Simulation summary

## AgAlGeS4 [I-4, no. 82], +1% uniaxial strain parallel to [001]
HSE06 results
absorption edge at α = 10 μm⁻¹: 3.570 eV
reflectivity at 589 nm: 19.06 %
refractive index n (λ = 589 nm): 2.550
extinction coefficient κ (λ = 589 nm): 0.000
refractive index n (λ = 193 nm): 2.817
extinction coefficient κ (λ = 193 nm): 1.916

## SrAg2SnS3Se [P1, no. 1]
PET-OMat-S (machine-learned potential) results
K0: 29 GPa